Task: estimate the rev-vdW-DF2//r2SCAN+rVV10 result for the reaction HCl(g) → HCl(surface, split or whole) on HCl/a-HfO2 (coverage 7.5 nm⁻², clean starting surface) (surface unit cell of 1.20 nm²) (remark: not checked against measurements; a rebuilt layer, which a real surface needn't reach; one patch of a glass that a learned potential made).
Answer: average ΔE of reaction over the coverage range from zero to the present coverage -1.19 eV and coverage-averaged reaction energy, 5.0 nm⁻² → this coverage -0.56 eV

Q: What does RPBE//r2SCAN+rVV10 give for the reaction HF(g) → HF(surface, split or whole) on β-Si3N4(0001) surface with NH2 and NH densities of 6.0 and 6.0 per nm², after 4.0 HF per nm² were adsorbed (surface unit cell of 1.50 nm²) (remark: not checked against measurements)?
A: The average ΔE of reaction over the coverage range from zero to the present coverage is -0.90 eV and the coverage-averaged reaction energy, 2.7 nm⁻² → this coverage is -0.84 eV.

Task: estimate the RPBE//r2SCAN+rVV10 result for the reaction HF(g) → HF(surface, split or whole) on wurtzite ZnO(0001) hydroxylated with 5.6 bridging OH per nm², after adsorption of 3.7 HF per nm² (surface unit cell of 1.08 nm²) (remark: not checked against measurements; a rebuilt layer, which a real surface needn't reach; the polar slab has an unscreened field).
Answer: average ΔE of reaction over the coverage range from zero to the present coverage -1.21 eV and coverage-averaged reaction energy, 1.9 nm⁻² → this coverage -1.10 eV

Task: estimate the RPBE//r2SCAN+rVV10 result for the reaction HF(g) → HF(surface, split or whole) on restructured bare (010) surface of β-Ga2O3 following adsorption of 7.3 molecules of HF per square nanometer (surface unit cell of 1.37 nm²) (remark: not checked against measurements; a rebuilt layer, which a real surface needn't reach).
Answer: average ΔE of reaction over the coverage range from zero to the present coverage -1.07 eV and coverage-averaged reaction energy, 5.1 nm⁻² → this coverage -0.67 eV

Task: estimate the RPBE//r2SCAN+rVV10 result for the reaction HCl(g) → HCl(surface, split or whole) on α-cristobalite SiO2(101) with 4.9 single silanols per nm², after adsorbing 2.5 HCl per nm² (1.63 nm² cell) (remark: not checked against measurements).
Answer: average ΔE of reaction over the coverage range from zero to the present coverage -0.20 eV and coverage-averaged reaction energy, 1.2 nm⁻² → this coverage -0.22 eV

Q: What does RPBE//r2SCAN+rVV10 give for the reaction H(g) → H(surface) on initially bare Pt(111), after adsorbing 1.2 H per nm² (0.80 nm² cell) (remark: r2SCAN+rVV10 missed its lab check; r2SCAN+rVV10's magnetism here may be an artefact)?
A: The average ΔE of reaction over the coverage range from zero to the present coverage is -2.69 eV.

Q: What does r2SCAN+rVV10 give for the reaction N(surface) + 2 H2O(g) → 2 O(surface) + NH3(g) + 1/2 H2(g) on initially bare TiN(100), after replacing 11.2 N per nm² by 2 O each (0.71 nm² cell) (remark: not checked against measurements; a rebuilt layer, which a real surface needn't reach)?
A: The average ΔE of reaction over the coverage range from zero to the present coverage is -2.36 eV and the coverage-averaged reaction energy, 8.4 nm⁻² → this coverage is -2.36 eV.

Task: estimate the RPBE//r2SCAN+rVV10 result for the reaction HF(g) → HF(surface, split or whole) on hydroxylated α-Al2O3(0001), with 15.3 bridging OH per nm², after adsorbing 5.8 HF per nm² (1.37 nm² cell) (remark: not checked against measurements; a rebuilt layer, which a real surface needn't reach).
Answer: average ΔE of reaction over the coverage range from zero to the present coverage -1.04 eV and coverage-averaged reaction energy, 4.4 nm⁻² → this coverage -0.95 eV

Q: What does HSE06//r2SCAN+rVV10 give for the reaction O(surface) + F2(g) → 2 F(surface) + 1/2 O2(g) on rutile TiO2 with 2.6 substitutions per nm² (2 F for one O) on its originally clean (110) facet (surface unit cell of 1.15 nm²) (remark: not checked against measurements; sensitive to the slab's thickness)?
A: The average ΔE of reaction over the coverage range from zero to the present coverage is -4.79 eV.

Q: What does RPBE//r2SCAN+rVV10 give for the reaction HF(g) → F(surface) + 1/2 H2(g) on F/Ge(100), coverage 3.1 F nm⁻², adsorbed on the clean p(2×2) buckled-dimer reconstruction (surface unit cell of 1.28 nm²) (remark: r2SCAN+rVV10 missed its lab check on metals)?
A: The average ΔE of reaction over the coverage range from zero to the present coverage is -0.64 eV.

Q: What does rev-vdW-DF2//r2SCAN+rVV10 give for the reaction H(g) → H(surface) on 4H-SiC(0001), with one H on each top Si atom, after adsorbing 12.2 H per nm² (surface unit cell of 0.98 nm²) (remark: r2SCAN+rVV10 missed its lab check on metals; a rebuilt layer, which a real surface needn't reach; on the hexagonally stacked one of this polytype's two terraces)?
A: The average ΔE of reaction over the coverage range from zero to the present coverage is -2.22 eV.

Q: What does HSE06//r2SCAN+rVV10 give for the reaction H(surface) + 1/2 F2(g) → F(surface) + 1/2 H2(g) on H-terminated Si(111) surface, one H atop each top Si atom, after F substitution of 0.9 H nm⁻² (surface unit cell of 1.15 nm²) (remark: r2SCAN+rVV10 missed its lab check on metals)?
A: The average ΔE of reaction over the coverage range from zero to the present coverage is -3.73 eV.

Task: estimate the rev-vdW-DF2//r2SCAN+rVV10 result for the reaction HF(g) → HF(surface, split or whole) on slab of GaN(0001) passivated with OH on ¾ of its uppermost Ga atoms and H2O on the remaining ¼, at an added HF coverage of 1.9 per nm² (surface unit cell of 1.05 nm²) (remark: not checked against measurements; the polar slab has an unscreened field; the starting surface has a lower form).
Answer: average ΔE of reaction over the coverage range from zero to the present coverage -1.07 eV and coverage-averaged reaction energy, 1.0 nm⁻² → this coverage -0.97 eV

Q: What does r2SCAN+rVV10 give for the reaction Cl(g) → Cl(surface) on initially clean Ni(111) after adsorption of 19.2 Cl atoms per nm² (surface unit cell of 0.62 nm²) (remark: this method missed its lab check; a lower structure may exist; a rebuilt layer, which a real surface needn't reach)?
A: The average ΔE of reaction over the coverage range from zero to the present coverage is -2.90 eV.

Q: What does r2SCAN+rVV10 give for the reaction 1/2 O2(g) → O(surface) on initially clean W(110) after adsorption of 3.5 O atoms per nm² (surface unit cell of 0.85 nm²) (remark: this method missed its lab check)?
A: The average ΔE of reaction over the coverage range from zero to the present coverage is -4.56 eV and the coverage-averaged reaction energy, 1.2 nm⁻² → this coverage is -4.59 eV.

Task: estimate the HSE06//r2SCAN+rVV10 result for the reaction H(g) → H(surface) on initially bare amorphous InGaZnO4 surface at hydrogen coverage of 15.5 atoms nm⁻² (surface unit cell of 1.16 nm²) (remark: not checked against measurements; a rebuilt layer, which a real surface needn't reach; electrons probably enter the slab's conduction band, so it's sensitive to the cell and method; one patch of a glass that a learned potential made).
Answer: average ΔE of reaction over the coverage range from zero to the present coverage -2.57 eV